formula & symmetry & system & functional & remark & result \\
\hline
the gas-phase dissociative ionization e⁻ + SnH3(OiPr) → SnH3 + OiPr⁺ (rearranged) + 2 e⁻ & - & - & CCSD(T)//ωB97X-D3(BJ) & not checked against measurements & thermochemical threshold E$_{th}$(0 K) 9.11 eV \\
bare Mo(110) & - & reaction [C4H9O3P]H* + MoO2Cl2 → [C4H9O3P]MoO2Cl* + HCl at a full inhibitor layer of butylphosphonic acid (bound by BuPO3H2 → PC4H10O3* + ½ H2; 5.9 per nm²), less one molecule per cell,, 1.54 nm² cell, gas at 10 Pa & transition-state theory on optB88-vdW//r2SCAN+rVV10 & not checked against measurements; from a constrained structure, not a true saddle; the adsorbed precursor is ionized, so this holds only at about one per cell; the reference layer relaxed to a lower form; with estimated vibrations & log10[k(400 °C)/s⁻¹] for the adsorbed precursor state reacting -5.8 \\
IrF$_{3}$ + O⁺ + 2e⁻ channel in the electron ionization of gas-phase IrOF$_{3}$ & - & - & CCSD(T)//ωB97X-D3(BJ) & not checked against measurements; some of this molecule's thresholds have a large triples correction & thermochemical threshold E$_{th}$(0 K) 17.62 eV \\
amorphous In-Zn oxide (In:Zn = 1:1) & - & In atom (neighbours O at 2.11, 2.15, 2.26, 2.31 and 2.38 Å; nearest metal Zn at 2.92 Å; 5.19 Å from the defect) with the most spin in its sphere at an O vacancy holding one H (charge 0; as H on metal; the missing O was bonded to 2 In and 2 Zn; nearest metals In at 2.0 Å, Zn at 2.1 Å, In at 2.2 Å, Zn at 2.3 Å and Zn at 3.0 Å) & LAK on r2SCAN geometries & a learned potential made the glass; it may ionize in a larger cell; this form is never the stable one in HSE06 & s-orbital spin population in the atom's PAW sphere 0.066 electrons; n$_{p}$↑ − n$_{p}$↓ within the atomic PAW sphere 0.065 electrons; d component of the site-projected spin magnetisation (PAW sphere) 0.010 electrons \\
IGZO & P2/m, no. 10 & Mg$_\text{Zn}$-O$_\text{i}$ associate, Ga and Zn ordered in rows, charge +1, spin 1/2, about Cs symmetry, nucleus: In with 5 O at 2.07 to 2.20 Å, 2.59 Å from the atom with the most spin & r2SCAN on HSE06 geometries & the isotropic part lacks core polarization & isotropic hyperfine coupling constant a$_{iso}$ for ¹¹⁵In -12.2 MHz; ¹¹⁵In dipolar hyperfine coupling T (A∥ = A$_{iso}$ + 2T) -1.08 MHz \\
bilayer-stepped 4H-SiC(000$\bar{1}$), otherwise H-saturated & - & reaction Cl* + H* → HCl(g) (recombinative desorption) at two neighbouring atoms of a step's edge (Si-Cl and Si-H), 2.62 nm² surface cell & HSE06-D3(BJ)//r2SCAN+rVV10 & not checked against measurements & ΔE to the non-interacting products (reaction energy) 4.32 eV \\
amorphous HfO2 with 6.7 OH per nm² & - & reaction C4H12NOSi* + H* → C4H13NOSi at a full inhibitor layer of bis(dimethylamino)dimethylsilane (bound by SiMe2(NMe2)2 + H* → SiC4H12N* + C2H7N; 1.7 per nm²), 1.19 nm² cell & transition-state theory on optB88-vdW//r2SCAN+rVV10 & r2SCAN+rVV10 missed its lab check on layers' densities and losses; one patch of a glass that a learned potential made & log10 of the net rate per site in s⁻¹ at 150 °C, ignoring competing reactions -12.2; log10 of the net rate per site in s⁻¹ at 250 °C, ignoring competing reactions -6.2; log10 of the net rate per site in s⁻¹ at 350 °C, ignoring competing reactions -2.2; log10 of the net rate per site in s⁻¹ at 450 °C, ignoring competing reactions 0.7 \\
bare, distorted (100) surface of cubic TaN & - & surface Ta atom (bonded to H and 4 N, and to Si of the adsorbate; 0.6 Å below the adsorbate-free surface's top heavy atom) beside reacted SiH3(NiPr2) (split into C6H16NSi (on N and Ta) and H (on Ta)), θ = 0.65 nm⁻² & RPBE ΔSCF on r2SCAN+rVV10 geometries & its lab check passed, but had no case like this; the thin slab distorts; the surface is metastable, as it has a lower form; the slab is probably too thin, so it may be 0.4 eV off; its calibration, in a metal, may not carry over; other products may be lower & Ta 4f7/2 XPS peak position on a Fermi-referenced binding-energy scale calibrated with one measured line 23.11 eV \\
the aqueous conversion of [CrCl(H2O)4]⁺ (square pyramidal, quintet) to [CrCl(H2O)3]⁺ (square planar, quintet) & - & balanced by liquid water & PBE0-D3(BJ)/SMD//B3LYP-D4 with no outer waters & not checked against measurements & standard Gibbs free energy change at 25 °C 8.0 kJ mol⁻¹ \\
H-terminated Si$_{0.5}$Ge$_{0.5}$(100)-(2×1) (one H per dimer atom) & - & band of the Ge-H stretch of GeH bonded to Ge and two Si (one mode per cell) at the reacting site after the step Si-H* + Hf(NMe2)4 → Si-Hf(NMe2)3* + HNMe2, cell area 1.2 nm² & GGA-PBEsol & not checked against measurements; one random arrangement of the alloy; the product may have lower forms & absolute IR intensity A per cell (E-field perpendicular to the surface) 19 km/mol \\
CoSi2 & Fm-3m & Mg migration by the vacancy mechanism, on Si's site, paired with a vacancy of Si & PBEsol on r2SCAN geometries & not checked against measurements; the host rearranges differently round the pair and the lone vacancy & vacancy–solute binding energy, positive for attraction 0.47 eV \\
AlMe2Cl adsorbed on bare β-Si3N4(0001) & - & coverage 0.67 per nm², reacted: split into Al (on N), 2 × CH3 (on Si) and Cl (on Si), 2 Al-C and 1 Al-Cl bonds opened & RPBE-D3//r2SCAN+rVV10 & not checked against measurements; counts from the monomer, though the vapour can be largely dimers; the surface is metastable, as it has a lower form; other products may be lower & reactive adsorption energy from the gas (negative if exothermic) -6.27 eV \\
NF$_{3}$ on the Ge(100)-(2×1):Cl surface, one Cl on every dimer atom & - & adsorbed without dissociation, 0.78/nm² & rev-vdW-DF2//r2SCAN+rVV10 & not checked against measurements; at best metastable, as a reacted form is lower in r2SCAN+rVV10 & binding energy to the surface (negative if bound) -0.12 eV \\
reaction 2 Ni(tmeda)Cl2(g) + 4 SiHCl3(g) → Ni2Si(s) + 2 tmeda(g) + 3 SiCl4(g) + 4 HCl(g) & - & tmeda: tetramethylethylenediamine & CCSD(T) with measured sublimation enthalpies and rev-vdW-DF2's formation energy of the solid & - & ΔH$_{rxn}$(298 K) 1.21 eV \\
hydroxylated anatase TiO$_{2}$(001) at a terminal OH coverage of 4.7 nm⁻² & - & surface O atom (bonded to H and 2 Ti, and to Mo of the adsorbate; 1.3 Å below the adsorbate-free surface's top heavy atom) beside the adsorbed product of the step O-H* + MoO2Cl2 → O-MoO2Cl* + HCl, θ = 0.78 nm⁻² & r2SCAN on r2SCAN+rVV10 geometries & the real surface's full reconstruction is left out; the product may have lower forms & ground-state Bader charge of O -1.31 e; Bader charge on O in the core-hole state, including the charge of the hole -0.90 e \\
amorphous SiO$_{2}$ slab terminated with OH at an areal density of 4.1 nm⁻² & - & etch step (*O)3SiF + CF2(g) → (*O)2SiF-CF2-*O (CF2 inserting into the Si-O back bond), at a site with one Si that starts bonded to F at 1.56, O at 1.61, O at 1.62 and O at 1.63 Å, whose 1.61 Å bond breaks, 1.45 nm² cell & r2SCAN+rVV10 & one patch of a glass that a learned potential made; one site of one small amorphous model; the surface is metastable, as it has a lower form & vacuum-referenced highest occupied eigenvalue of the slab prior to the step -8.03 eV; slab conduction band minimum (CBM) including surface states, relative to vacuum, before reaction -1.85 eV; outward dipole moment of the cell at the TS relative to the unreacted surface 0.09 e Å \\
tungsten disilicide & - & (1 1 $\bar{1}$) free surface, C11b structure, unreconstructed, vicinal to (110), third lowest-energy edge termination in PBEsol at midway chemical potentials, whose least coordinated atom is W with 5 neighbours, with 1 fewer Si atom per period than the crystal and its terraces would have & RPBE on rescaled PBEsol geometries & not checked against measurements & work function 3.77 eV \\
polar Pca2₁ Hf$_{0.5}$Zr$_{0.5}$O$_{2}$ with cation-site Al and anion-site F fractions of 3.12% and 1.56% respectively & - & stress-free boundary conditions, one quasirandom Zr$_{16}$Hf$_{15}$AlO$_{63}$F simulation cell, whole-cell polarization switching that swaps polar and spacer layers & GGA-PBEsol & not checked against measurements & energy of the switched state referenced to the as-built state, dopants staying on the same sites 15.2 meV per formula unit; P$_{s}$ along c (ΔP/2) 50.4 μC cm⁻² \\
dissociation of adsorbed CH$_{3}$C(O)CHCHCHCH into adsorbed CH$_{3}$C(O)CHCHCHC and H on Rh(211) & - & - & r2SCAN+rVV10//rev-vdW-DF2 & not checked against measurements; the slab's lower magnetic state isn't used & reaction energy E$_{rxn}$, non-interacting separate adsorbates -0.66 eV \\
AlH2I adsorbed on Al/Sc-terminated Al3Sc(111) & - & - & detailed balance with unit sticking on r2SCAN+rVV10//rev-vdW-DF2 & the same calculation in rev-vdW-DF2 missed its lab check on binding energies; some starts fell apart, so it may be short-lived & log10(k$_{des}$/s⁻¹) at 200 °C -4.6; log10(k$_{des}$/s⁻¹) at 300 °C -1.0; log10(k$_{des}$/s⁻¹) at 400 °C 1.6 \\
gas-phase reaction AsH2(tBu) → AsH + isobutane & - & - & ωB97M(2)//PBE0-D3(BJ) & not checked against measurements & ΔH$_{rxn}$ at 298 K 132.6 kJ mol⁻¹ \\
otherwise adsorbate-free Si(001)(2×1) & - & band of the antisymmetric Si-H stretch of SiH2 bonded to two Si (one mode per cell) at the reacting site before the step SiH2* → Si* + H2(g) (bridging the two atoms of one dimer (Si and Si)), cell area 2.4 nm² & rev-vdW-DF2 & - & wave number (harmonic) 2152 cm-1 \\
gas-phase dissociative ionization e⁻ + AlMe3(NH3) → AlMe3⁺ + NH3 + 2 e⁻ & - & - & ωB97M-V//ωB97X-D3(BJ) & not checked against measurements & thermochemical threshold E$_{th}$(0 K) 9.86 eV \\
zincblende aluminum arsenide & - & In$_\text{Al}$ & r2SCAN with HSE06 band edges & - & single stable charge state of the dopant 0.00 e \\
non-polar orthorhombic (Pbcn) HfO2 with Al on 3.12% of the cation sites and F on 1.56% of the anion sites & - & stress-free, one quasi-random Hf31AlO63F cell & r2SCAN+rVV10 & not checked against measurements & calculated band gap E$_{g}$ (counting any defect levels) 5.26 eV \\
NH$_{3}$-promoted aqueous-phase hydrolysis of the Ge-Si linkage in the GeH$_{2}$(SiH$_{3}$)-SiH$_{3}$ cluster representing SiGe & - & direct reaction in 1 M etchant without forming an adduct, 3 extra explicit solvent waters & r2SCAN-D4/SMD//B3LYP-D4 & this method missed its lab check; no saddle was found, so a constrained structure stands in for it & free energy of TS1 with respect to the isolated reactants at 25 °C (Ge–O bond forming, Ge–Si bond breaking, hydrogen transfer) 154.4 kJ mol⁻¹ \\
EI fragmentation of gaseous Sn(NH$_{2}$) to Sn⁺ (Sn(NH$_{2}$) + e⁻ → Sn⁺ + NH$_{2}$ + 2e⁻) & - & - & CCSD(T)//ωB97X-D3(BJ) & not checked against measurements & thermochemical threshold E$_{th}$(0 K) 10.14 eV \\
glassy In$_{2}$O$_{3}$ & - & O atom (bonded to 3 In; to 4 In without the defect; 3.36 Å from the defect) at an O vacancy (charge 0; the missing O was bonded to 4 In; nearest metals In at 1.8 Å, In at 2.0 Å, In at 2.6 Å, In at 3.0 Å and In at 3.7 Å) & LAK on r2SCAN geometries & such values missed their lab check; a learned potential made the glass; it may ionize in a larger cell & ¹⁷O C_Q 3.00 MHz \\
amorphous In-Ga-Zn oxide (In:Ga:Zn = 1:3:2) & - & 12 In atoms, defect-free, quenched sample 5 & HSE06 on r2SCAN geometries & such values missed their lab check, which had only other elements; a learned potential made the glass & average absolute nuclear quadrupole coupling constant C_Q of ¹¹⁵In across all sites 206 MHz; ⟨abs(C_Q)⟩ of ¹¹⁵In over the 7 sites with 5 In–O bonds each 227 MHz; ⟨abs(C_Q)⟩ of ¹¹⁵In over the 5 sites with 6 In–O bonds each 176 MHz \\
hexagonal lanthanum oxide & P$\bar{3}$m1, no. 164 & Zn$_\text{La}$ & DD-RSH-CAM & this charge state isn't settled & distance between Zn and its nearest neighbor O in the +3 charge state 1.96 Å; off-center displacement of Zn (charge state +3) 0.51 Å; distance between Zn and its nearest neighbor O in the +2 charge state 1.96 Å; off-center displacement of Zn (charge state +2) 0.53 Å \\
Rh(C2H5)Cl2 adsorbed on Al/Rh-terminated RhAl(110) & - & - & optB88-vdW//rev-vdW-DF2 & the same calculation in rev-vdW-DF2 missed its lab check & reaction energy to form it from solid rhodium and gaseous CH$_{4}$, HCl and H$_{2}$ -0.45 eV \\
organosilicate glass (SiCOH) with two methyl groups to three Si (modelled as Si27C18O45H54) & - & reaction Si-O + HCl → Si-Cl + H-O of one molecule with one Si-O bond, lowest found in a search over such bonds & PBE0-D3(BJ) on r2SCAN+rVV10 geometries & the same calculation in r2SCAN+rVV10 missed its lab check on reaction energies; the glass is a bond-switching model & net reaction energy E$_{rxn}$ (reference: molecule in vacuum and empty glass matrix, negative values favorable) -0.23 eV \\